Calculated properties

GGA-PBEsol run on ordered In0.4Ga0.6P0.6As0.4 (space group #160) finished: polycrystalline shear modulus in the Voigt-Reuss-Hill approximation = 38.40 GPa, modulus of elasticity (Hill average) = 97.29 GPa, elastic stiffness c11 = 125.0 GPa, elastic stiffness c12 = 42.33 GPa, elastic stiffness c13 = 37.09 GPa, elastic stiffness c33 = 143.3 GPa
r2SCAN meta-GGA run on Ag1 Cl1 Cs2 (space group #160) finished: lowest optical phonon frequency at Γ (imaginary shown as negative) = 42.21 1/cm
r2SCAN meta-GGA run on ordered Cd0.25Zn0.75Se0.25Te0.75 (space group #25), at the lattice parameters of MgZn3SeTe3 finished: low-frequency dielectric constant = 10.3
MN15-L run on ordered Zr0.5Ti0.5Ir3 (space group #123) finished: calculated energy band gap = 0.00 eV
DFT-LDA run on Al3 Ca1 (space group #225) (remark: doubtful) finished: DOS near E_F (about ±0.2 eV) = 0.585 states/eV per atom, mean magnitude of the group velocity on the Fermi surface = 7.887 10⁵ m/s
HISS run on Be1 Cd3 S2 Se2 (space group #160) finished: average volume per atom = 19.4 Å³/atom
r2SCAN meta-GGA run on CsAg2Cl2I (space group P21/m) finished: low-frequency dielectric constant = 6.9
r²SCAN+rVV10 run on Co1 Ga2 Ru1 (space group #123) finished: formation enthalpy = -0.30 eV/atom
SOGGA11 run on Hf1 Nb5 (space group #12), -1.5% strain applied along the [100] axis finished: DOS near E_F (about ±0.2 eV) = 1.457 states/eV per atom
HSE06 hybrid DFT run on ordered Ga0.25Al0.75As0.5P0.25Sb0.25 (space group #8) finished: average distance between P and its 4 nearest neighbours = 2.417 Å, average distance between As and its 4 nearest neighbours = 2.479 Å
GGA-PBEsol run on F1 La1 Te1 (space group #187) finished: average volume per atom = 23.4 Å³/atom
r2SCAN meta-GGA run on B2 Bi5 Ga2 In1 (space group #160), at the lattice parameters of InGa2B2Sb5 (remark: without LO-TO splitting) finished: maximum zone-center phonon frequency (no LO-TO splitting) = 522 1/cm